YZnON (space group P3m1) / r2SCAN / shear modulus: 75 GPa / Young's modulus (Y): 192 GPa
TiZnSn6 (space group P3) / r2SCAN / mass density: 5.76 g cm⁻³ / energy relative to competing phases: 63 meV atom⁻¹ / cohesive energy: 3.26 eV/atom / DOS(E_F): 0.14 per eV per atom
LaCdAsO (space group P4/nmm) / r2SCAN+rVV10 / mass density: 6.95 g cm⁻³ / energy relative to competing phases: -96 meV atom⁻¹ / cohesive energy: 4.91 eV/atom
Lu3Co2Si3 (space group Cmcm) / r2SCAN / shear modulus: 83.9 GPa / Young's modulus (Y): 203 GPa